DFT results

Within HSE06+D3, GaBr<sub>2</sub>I [P-1, triclinic] (at 8 GPa) is found to have a longest distance from Ga to its first shell of neighbours of 2.272 Å and a change in volume of -32.80 %. orthorhombic lanthanum gallate (+1.5% biaxial strain in the (001) plane) was studied in r2SCAN, where its longest distance from Ga to its first shell of neighbours equals 2.010 Å and its strain normal to the (001) plane equals -1.177 %. Within r2SCAN, Ca<sub>3</sub>AlGa<sub>2</sub>Si<sub>2</sub>NbO<sub>14</sub> [C2, monoclinic] (-0.5% uniaxial strain along [100]) is found to have a longest distance from Ga to its first shell of neighbours of 1.857 Å and a mean transverse strain of 0.141 %. In5GaAs3PSb2 [P1] (+2.4% biaxial strain in the (010) plane) was studied in r2SCAN, where its longest distance from Ga to its first shell of neighbours equals 2.532 Å and its strain normal to the (010) plane equals -2.483 %. TiV<sub>2</sub>Ga<sub>3</sub> [Cmmm, orthorhombic] was studied in r2SCAN, where its longest distance from Ga to its first shell of neighbours equals 2.794 Å. ScIrGa<sub>2</sub> [Cmcm, orthorhombic] (-3% uniaxial strain along [010]) was studied in r2SCAN, where its longest distance from Ga to its first shell of neighbours equals 3.209 Å and its mean transverse strain equals 1.192 %. Within r2SCAN, Ga<sub>3</sub>Al<sub>2</sub>Bi<sub>3</sub>Sb<sub>2</sub> [C2, monoclinic] (+0.8% biaxial strain in the (001) plane) is found to have a longest distance from Ga to its first shell of neighbours of 2.753 Å and a strain normal to the (001) plane of -0.648 %. ScGaAlN<sub>3</sub> [I4mm, tetragonal] (-1.6% uniaxial strain along [001]) was studied in r2SCAN (remark: doubtful: two programs disagree under PBEsol), where its longest distance from Ga to its first shell of neighbours equals 2.174 Å.